First-principles data

When a (001) slab of Ni₈ZnSi₂ (space group Immm, no. 71) (slab thickness = 5.3 Å) is calculated with r²SCAN, the surface energy γ is 2.33 J m-2.

When a Sb(Mo) center in D019 MoIr₃ (1 in every 6 substituted) is calculated with r²SCAN, the energy of substitution is 2.00 eV.